First-principles data

When SrNi$_{5}$P$_{3}$ [No. 63] (r2SCAN-relaxed structure, a < c < b) is calculated with r2SCAN with spin–orbit coupling, the ballistic conductance per unit area across the (001) plane is 0.297 ×10¹⁵ S/m², the ballistic conductance per unit area across the (100) plane is 0.418 ×10¹⁵ S/m², the ballistic conductance per unit area across the (010) plane is 0.280 ×10¹⁵ S/m², the ballistic conductance per unit area across the (110) plane is 0.412 ×10¹⁵ S/m², the ballistic conductance per unit area across the (101) plane is 0.421 ×10¹⁵ S/m² and the ballistic conductance per unit area across the (011) plane is 0.307 ×10¹⁵ S/m². When Lu$_{2}$Zn$_{17}$ [No. 166] (r²SCAN geometry) is calculated with LAK, the ballistic conductance per unit area across the (0001) plane is 0.382 ×10¹⁵ S/m², the ballistic conductance per unit area across the (10-10) plane is 0.377 ×10¹⁵ S/m², the ballistic conductance per unit area across the (11-20) plane is 0.373 ×10¹⁵ S/m² and the ballistic conductance per unit area across the (10-11) plane is 0.383 ×10¹⁵ S/m².